Calculated properties

Formula & Symmetry & Method & Formation enthalpy [eV/atom] \\
\hline
trigonal Ca$_2$CdTe$_3$ & P$\bar{3}$m1 & PET-MAD-S 1.6 (machine-learned potential) & -1.4 \\